Simulation summary

LiFeAlH6 in R3, #146 by r²SCAN → ΔHf -0.19 eV per atom
TiNiPd2 in Cmcm, #63, ISPIN = 1 by r²SCAN → bulk elastic modulus 200 GPa
Tl2Pt(CN)4 in P-1, #2 by r²SCAN → ρ_calc 5.69 g/cm³, E_coh per atom 5.26 eV per atom [experiment: Tl2Pt(CN)4 (phase not stated): density = 5.44 g/cm³ (single crystal, X-ray density from cell volume, orthorhombic, X-ray diffraction)]
Li5V3O8 in P1 by r2SCAN+U → average volume per atom 8.5 Å^3/atom
FeV2O4 in I41/amd, #141 by r²SCAN → total magnetic moment per atom 1.14 μB per atom [experiment: FeV2O4 (spinel, Fd-3m): saturation moment per atom = 0.279 μB]
beta-gallium sesquiselenide by a fit to the RPA's screening (on r2SCAN's bands) → inverse screening length 1.20 Å⁻¹
Li9Rh4Cd2In5 in Pmm2, #25 by r2SCAN+rVV10 → ρ_calc 6.47 g/cm³, E_coh per atom 2.99 eV per atom, Fermi-level density of states 0.375 per eV per atom
Ca2CuZn2SbAs2 in P63/mmc, #194 by HSE → average volume per atom 22.3 Å^3/atom
Zn3Mn5O8 in C2, #5 by GGA-PBE → ρ_calc 4.91 g/cm³, decomposition energy ΔEd (compound minus competing phases) 44 meV per atom, E_coh per atom 4.36 eV per atom, Fermi-level density of states 0.07 per eV per atom
La2CI2 in P-3m1, #164 by r2SCAN+rVV10 → ρ_calc 5.70 g/cm³, decomposition energy ΔEd (compound minus competing phases) 169 meV per atom, E_coh per atom 4.91 eV per atom
BaSrOs2O6 in P4/mmm, #123 by r²SCAN → largest local moment 0.83 μB, magnetization 0.00 T, absolute value of the spin polarization at EF 0.0 %, magnetic energy difference ΔE = E_other − EFM (lowest-energy other order) -18 meV per magnetic atom
HfZr2O5Te in Pmmn, #59 by r²SCAN → ρ_calc 7.42 g/cm³, decomposition energy ΔEd (compound minus competing phases) 56 meV per atom, E_coh per atom 7.06 eV per atom